Task: estimate the HSE06 result for CsNaS in P-6m2, hexagonal.
Answer: elastic tensor component C13 6.37 GPa, elastic tensor component C33 34.50 GPa, elastic tensor component C44 7.18 GPa, polycrystalline Poisson's ratio ν (Hill average) 0.282, polycrystalline longitudinal elastic wave velocity vl 3.210 km/s and S-wave velocity of the polycrystalline material 1.770 km/s

Q: What does PBEsol give for Sc2AuAg in P4/mmm, tetragonal?
A: The elastic tensor component C13 is 88.05 GPa, the elastic tensor component C33 is 127.4 GPa, the elastic tensor component C44 is 53.49 GPa, the Drude plasma energy ħω_p averaged over directions is 5.124 eV, the Drude ħω_p (ab-plane component) is 5.189 eV and the ħω_p,c is 4.991 eV.

Task: estimate the r2SCAN result for MoSi2-type Zr2Pd in I4/mmm.
Answer: elastic tensor component C13 106.8 GPa, elastic tensor component C33 156.1 GPa, elastic tensor component C44 63.89 GPa, polycrystalline Poisson's ratio ν (Hill average) 0.327, polycrystalline longitudinal elastic wave velocity vl 4.983 km/s and S-wave velocity of the polycrystalline material 2.527 km/s

Q: What does LDA give for BaCa3O4 in P4/mmm, tetragonal?
A: The elastic tensor component C13 is 56.39 GPa, the elastic tensor component C33 is 202.8 GPa, the elastic tensor component C44 is 52.84 GPa, the polycrystalline Poisson's ratio ν (Hill average) is 0.261, the polycrystalline longitudinal elastic wave velocity vl is 6.523 km/s and the S-wave velocity of the polycrystalline material is 3.711 km/s.

Task: estimate the PBEsol result for InSb2O4Br in P4/mmm, tetragonal.
Answer: elastic tensor component C13 38.04 GPa, elastic tensor component C33 87.76 GPa, elastic tensor component C44 26.91 GPa, median optical transition energy 5.348 eV, polycrystalline Poisson's ratio ν (Hill average) 0.281 and polycrystalline longitudinal elastic wave velocity vl 4.556 km/s

Q: What does PBEsol give for MoZn2Ga in P4/mmm?
A: The elastic tensor component C13 is 123.7 GPa, the elastic tensor component C33 is 205.8 GPa, the elastic tensor component C44 is 92.60 GPa, the Drude plasma energy ħω_p averaged over directions is 4.801 eV, the Drude ħω_p (ab-plane component) is 5.123 eV and the ħω_p,c is 4.081 eV.

Task: estimate the PBEsol result for TiTaAuC in R3m, rhombohedral.
Answer: elastic tensor component C13 148.3 GPa, elastic tensor component C33 331.9 GPa, elastic tensor component C44 59.93 GPa, Drude plasma energy ħω_p averaged over directions 1.823 eV, Drude ħω_p (ab-plane component) 1.994 eV and ħω_p,c 1.420 eV

Q: What does rev-vdW-DF2 give for B3N2As in R32, rhombohedral?
A: The elastic tensor component C13 is 7.48 GPa, the elastic tensor component C33 is 25.81 GPa, the elastic tensor component C44 is 1.24 GPa and the polycrystalline Poisson's ratio ν (Hill average) is 0.237.

Q: What does LDA give for Pb2SBr2 in R-3m, rhombohedral?
A: The elastic tensor component C13 is 23.27 GPa, the elastic tensor component C33 is 39.81 GPa, the elastic tensor component C44 is 18.03 GPa and the polycrystalline Poisson's ratio ν (Hill average) is 0.294.

Task: estimate the PBEsol result for GeTl2Se2O8 in R-3m, rhombohedral.
Answer: elastic tensor component C13 19.96 GPa, elastic tensor component C33 39.29 GPa, elastic tensor component C44 6.95 GPa, polycrystalline Poisson's ratio ν (Hill average) 0.352, polycrystalline longitudinal elastic wave velocity vl 2.759 km/s and S-wave velocity of the polycrystalline material 1.318 km/s

Task: estimate the PBEsol result for CdZn5S5Se in P3m1, trigonal.
Answer: elastic tensor component C13 44.99 GPa, elastic tensor component C33 135.7 GPa, elastic tensor component C44 24.58 GPa, polycrystalline Poisson's ratio ν (Hill average) 0.321, polycrystalline longitudinal elastic wave velocity vl 4.937 km/s and S-wave velocity of the polycrystalline material 2.534 km/s

Q: What does PBEsol give for LiAgB2Se4 in I-4?
A: The elastic tensor component C13 is 59.85 GPa, the elastic tensor component C33 is 79.02 GPa, the elastic tensor component C44 is 35.37 GPa, the polycrystalline Poisson's ratio ν (Hill average) is 0.328, the polycrystalline longitudinal elastic wave velocity vl is 4.539 km/s and the S-wave velocity of the polycrystalline material is 2.295 km/s.

Q: What does HSE06 give for HfRhPtZn in I-4m2, tetragonal?
A: The elastic tensor component C13 is 166.2 GPa, the elastic tensor component C33 is 284.0 GPa, the elastic tensor component C44 is 99.89 GPa, the polycrystalline Poisson's ratio ν (Hill average) is 0.322, the polycrystalline longitudinal elastic wave velocity vl is 4.586 km/s and the S-wave velocity of the polycrystalline material is 2.350 km/s.

Q: What does HSE06+D3(BJ) give for In3GaS4 in R3m?
A: The elastic tensor component C13 is 15.78 GPa, the elastic tensor component C33 is 45.76 GPa, the elastic tensor component C44 is 13.76 GPa and the polycrystalline Poisson's ratio ν (Hill average) is 0.258.

Task: estimate the PBEsol result for TaRh2Al in P4/mmm, tetragonal.
Answer: elastic tensor component C13 173.0 GPa, elastic tensor component C33 361.0 GPa, elastic tensor component C44 136.9 GPa, polycrystalline Poisson's ratio ν (Hill average) 0.288, polycrystalline longitudinal elastic wave velocity vl 5.723 km/s and S-wave velocity of the polycrystalline material 3.124 km/s

Task: estimate the HSE06 result for CaPtMnSi2 in I-4m2, tetragonal.
Answer: elastic tensor component C13 76.70 GPa, elastic tensor component C33 184.1 GPa, elastic tensor component C44 67.40 GPa, max. atomic spin moment ms 4.018 μ_B, polycrystalline Poisson's ratio ν (Hill average) 0.268 and polycrystalline longitudinal elastic wave velocity vl 5.228 km/s

Q: What does rVV10 give for InSiS3 in P-31m, trigonal?
A: The elastic tensor component C13 is 10.50 GPa, the elastic tensor component C33 is 38.72 GPa, the elastic tensor component C44 is 6.73 GPa and the polycrystalline Poisson's ratio ν (Hill average) is 0.283.

Q: What does r²SCAN+rVV10 give for Rh4S3OCl4 in P3m1, trigonal?
A: The elastic tensor component C13 is 17.83 GPa, the elastic tensor component C33 is 30.86 GPa, the elastic tensor component C44 is 8.15 GPa and the polycrystalline Poisson's ratio ν (Hill average) is 0.273.

Q: What does AM05 give for L10 TaIr?
A: The elastic tensor component C13 is 224.5 GPa, the elastic tensor component C33 is 508.1 GPa, the elastic tensor component C44 is 155.2 GPa, the polycrystalline Poisson's ratio ν (Hill average) is 0.321, the polycrystalline longitudinal elastic wave velocity vl is 4.851 km/s and the S-wave velocity of the polycrystalline material is 2.493 km/s.

Q: What does PBEsol give for YBiO2S in P3m1, trigonal?
A: The elastic tensor component C13 is 85.35 GPa, the elastic tensor component C33 is 183.8 GPa, the elastic tensor component C44 is 68.61 GPa, the polycrystalline Poisson's ratio ν (Hill average) is 0.301, the polycrystalline longitudinal elastic wave velocity vl is 5.182 km/s and the S-wave velocity of the polycrystalline material is 2.767 km/s.

Task: estimate the PBEsol result for CdZn7S6Se2 in P3m1, trigonal.
Answer: elastic tensor component C13 44.07 GPa, elastic tensor component C33 135.9 GPa, elastic tensor component C44 24.89 GPa, polycrystalline Poisson's ratio ν (Hill average) 0.318, polycrystalline longitudinal elastic wave velocity vl 4.903 km/s and S-wave velocity of the polycrystalline material 2.531 km/s

Q: What does PBEsol give for K3H2F in I4/mmm, tetragonal?
A: The elastic tensor component C13 is 8.09 GPa, the elastic tensor component C33 is 41.77 GPa, the elastic tensor component C44 is 11.30 GPa, the polycrystalline Poisson's ratio ν (Hill average) is 0.221, the polycrystalline longitudinal elastic wave velocity vl is 4.444 km/s and the S-wave velocity of the polycrystalline material is 2.660 km/s.

Q: What does PBEsol give for TaTi2Ru in P4/mmm, tetragonal?
A: The elastic tensor component C13 is 134.1 GPa, the elastic tensor component C33 is 246.2 GPa, the elastic tensor component C44 is 89.32 GPa, the Drude plasma energy ħω_p averaged over directions is 5.385 eV, the Drude ħω_p (ab-plane component) is 5.988 eV and the ħω_p,c is 3.909 eV.

Q: What does HSE06 give for TiRuRh2 in P4/mmm?
A: The elastic tensor component C13 is 201.0 GPa, the elastic tensor component C33 is 398.2 GPa, the elastic tensor component C44 is 179.4 GPa, the polycrystalline Poisson's ratio ν (Hill average) is 0.283, the polycrystalline longitudinal elastic wave velocity vl is 6.489 km/s and the S-wave velocity of the polycrystalline material is 3.568 km/s.

Task: estimate the PBEsol result for Cs2TiBr5I in I4mm, tetragonal.
Answer: elastic tensor component C13 8.26 GPa, elastic tensor component C33 15.79 GPa, elastic tensor component C44 7.70 GPa, polycrystalline Poisson's ratio ν (Hill average) 0.271, polycrystalline longitudinal elastic wave velocity vl 2.066 km/s and S-wave velocity of the polycrystalline material 1.159 km/s

Task: estimate the PBEsol result for TiRhAl2 in P-6m2, hexagonal.
Answer: elastic tensor component C13 106.5 GPa, elastic tensor component C33 266.3 GPa, elastic tensor component C44 99.19 GPa, polycrystalline Poisson's ratio ν (Hill average) 0.268, polycrystalline longitudinal elastic wave velocity vl 6.508 km/s and S-wave velocity of the polycrystalline material 3.661 km/s

Task: estimate the PBEsol result for MoPtNi2 in I4/mmm, tetragonal.
Answer: elastic tensor component C13 220.3 GPa, elastic tensor component C33 330.6 GPa, elastic tensor component C44 155.9 GPa, Drude plasma energy ħω_p averaged over directions 4.949 eV, Drude ħω_p (ab-plane component) 5.719 eV and bulk resistivity × MFP, directional mean 8.505 10⁻¹⁶ Ω m²

Q: What does PBEsol give for In2ScAlO6 in R-3, rhombohedral?
A: The elastic tensor component C13 is 72.18 GPa, the elastic tensor component C33 is 221.4 GPa, the elastic tensor component C44 is 72.94 GPa, the polycrystalline Poisson's ratio ν (Hill average) is 0.263, the polycrystalline longitudinal elastic wave velocity vl is 6.800 km/s and the S-wave velocity of the polycrystalline material is 3.858 km/s.

Q: What does PBEsol give for Na2SnTeO6 in R-3?
A: The elastic tensor component C13 is 81.58 GPa, the elastic tensor component C33 is 223.8 GPa, the elastic tensor component C44 is 58.70 GPa, the polycrystalline Poisson's ratio ν (Hill average) is 0.281, the polycrystalline longitudinal elastic wave velocity vl is 6.507 km/s and the S-wave velocity of the polycrystalline material is 3.594 km/s.

Task: estimate the PBEsol result for Ta2Nb in I4/mmm, tetragonal.
Answer: elastic tensor component C13 159.4 GPa, elastic tensor component C33 288.7 GPa, elastic tensor component C44 60.20 GPa, polycrystalline Poisson's ratio ν (Hill average) 0.359, polycrystalline longitudinal elastic wave velocity vl 4.458 km/s and S-wave velocity of the polycrystalline material 2.091 km/s

Task: estimate the PBEsol result for BaIr2Ni in R3m.
Answer: elastic tensor component C13 18.15 GPa, elastic tensor component C33 143.8 GPa, elastic tensor component C44 10.57 GPa and polycrystalline Poisson's ratio ν (Hill average) 0.329

Q: What does PBEsol give for MoWS6 in P4/n (remark: doubtful: it relaxed to a cell whose proportions differ from the given one's by over 8%)?
A: The elastic tensor component C13 is 13.11 GPa, the elastic tensor component C33 is 13.01 GPa, the elastic tensor component C44 is 4.26 GPa and the polycrystalline Poisson's ratio ν (Hill average) is 0.229.